First-principles data

rev-vdW-DF2 gives Ni(CH$_{3}$N(CH$_{3}$)CHCH(CH$_{3}$)O) adsorbate on NiSi(111) with mixed Ni/Si termination (remark: this method missed its lab check) a formation energy (against Ni(s), CH4(g), H2O(g), NH3(g) and H2(g)) of 2.37 eV.
PBE0-D3(BJ)//ωB97X-D3(BJ) gives gaseous Mo(CO)5(PMe3) (name: pentacarbonyl(trimethylphosphine)molybdenum) (remark: not checked against measurements; more diffuse functions might bind the anion more; the ion is at best metastable) an anion vertical detachment energy of 0.33 eV.
ωB97M-V/C-PCM//B3LYP-D4 predicts that water-induced Si–Si bond scission in the SiF$_{3}$-Si(SiH$_{3}$)$_{3}$ cluster model of silicon in aqueous solution (+3 explicit H2O, pure H2O, associative) (remark: this method missed its lab check) has a Gibbs energy barrier at 25 °C (largest rise from the reactants or any minimum reached first) of 90.4 kJ/mol and a log10 of the Eyring rate per bond in s⁻¹ (25 °C, in pure water) of -3.0.
r2SCAN+rVV10//PBE0-D3(BJ) gives the gas-phase reaction Sc(acac)3 → Sc(acac)2 + acac (acac: acetylacetonate) (remark: not checked against measurements) a reaction enthalpy at 298 K of 425.8 kJ/mol.
DLPNO-CCSD(T)/CBS//B3LYP-D4 plus ωB97M-V/SMD solvation predicts that Si-C bond breaking by acid hydrolysis (H$_{3}$O⁺, aqueous) in the Si(OH)F$_{2}$-CH$_{3}$ cluster model of a low-dielectric-constant organosilicate (explicit solvation by 3 further H2O, 1 mol dm⁻³ etchant, by an associative mechanism) (remark: this method missed its lab check; probably too high, as the hydronium must stay beside the bond) has a Gibbs energy barrier at 25 °C (largest rise from the reactants or any minimum reached first) of 202.1 kJ/mol and a log10 of the Eyring rate per bond in s⁻¹ (25 °C, 1 mol/L of etchant) of -22.6.
transition-state theory on optB88-vdW//r2SCAN+rVV10 predicts that MoCl5 adsorbed on a full inhibitor layer of dichlorodimethylsilane (bound by SiMe2Cl2 + H* → SiC2H6Cl* + HCl; 3.6 per nm²) on amorphous Al2O3 with 7.2 OH per nm² (1.11 nm² cell) (remark: not checked against measurements; one patch of a glass that a learned potential made; the slab has a lower form; with estimated vibrations) has a log10 of the rate constant of molecular desorption in s⁻¹ (250 °C) of 11.5 and a log10 of the rate constant of molecular desorption in s⁻¹ (400 °C) of 12.7.
r2SCAN-D4//ωB97X-D3(BJ) gives the gas-phase ion-pair formation e⁻ + EtC≡CEt → CH3CH2CC⁻ + C2H5⁺ + e⁻ (parent molecule: 3-hexyne) (remark: not checked against measurements) a thermochemical threshold energy at 0 K of 10.62 eV.
r2SCAN-D4//ωB97X-D3(BJ) predicts that the gas-phase ion-pair formation e⁻ + ZnHPh → ZnH⁺ + Ph⁻ + e⁻ (remark: not checked against measurements) has a thermochemical threshold energy at 0 K of 10.51 eV.
r²SCAN gives a Zn atom (bonded to 4 O; to 5 O without the defect; 2.96 Å from the defect) at interstitial H (charge -1; as a hydroxyl; nearest metals Zn at 2.6 Å, In at 2.6 Å, Zn at 3.0 Å, In at 3.0 Å and In at 3.2 Å) in amorphous In-Ga-Zn oxide (In:Ga:Zn = 5:1:3) (remark: not checked against measurements; a learned potential made the glass; it may ionize in a larger cell; metals trap two of the electrons, and in HSE06 such forms are almost never as stable as charge +1; includes a lasting rearrangement of the glass; without the cell's charged background, about 0.2 eV higher per unit of positive charge; with the core hole its sign may differ) an initial-state Zn 1s binding-energy shift (relative to its element's mean in the defect-free film) of 0.14 eV and an initial-state Zn 1s binding-energy shift (relative to the same atom without the defect) of 0.35 eV.
HSE06 (partly with r2SCAN force constants) + T-matrix and Boltzmann transport gives substitutional vanadium on the Si site in 3C-carborundum (defects of charge +1, ignoring scattering from mobile carriers) (remark: the same calculation in r2SCAN missed its lab check on dopants that give free carriers; the defect's scattering is probably a little low; may not be converged in the phonon mesh; from a small supercell, whose images affect the defect strongly) a lattice thermal conductivity at 300 K (1e17 defects/cm³) of 540 W/(m K), a lattice thermal conductivity at 300 K (1e18 defects/cm³) of 532 W/(m K), a lattice thermal conductivity at 300 K (1e19 defects/cm³) of 474 W/(m K), a lattice thermal conductivity at 300 K (1e20 defects/cm³) of 300 W/(m K) and a lattice thermal conductivity at 300 K (1e21 defects/cm³) of 135 W/(m K).
rev-vdW-DF2 predicts that solid W(C2H4)2(CO)4 (molecular crystal, space group Aea2, 2 formula units per primitive cell) has a mean W-C bond length of 2.186 Å, a shortest intermolecular C-H contact of 2.64 Å, a shortest intermolecular O-H contact of 2.48 Å, a shortest intermolecular H-H contact of 2.18 Å and a shortest intermolecular W-O contact of 4.35 Å.
optB88-vdW//rev-vdW-DF2 predicts that the reaction Zr(CH3NCH2)(N(CH3)2)* → Zr(N(CH3)2)* + CH3NCH2* on Si-terminated ZrSi2(021) (axes c < a < b) (remark: the same calculation in rev-vdW-DF2 missed its lab check; the saddle has no imaginary mode on a rigid slab) has an activation barrier from the adsorbed reactant of 1.07 eV.